Calculated properties

| formula | symmetry | case | functional | calculated lowest direct band-gap energy E_dir [eV] |
|---|---|---|---|---|
| LaO2 | Immm | (100) surface, 11.1 Å film | SG4 | 1.561 |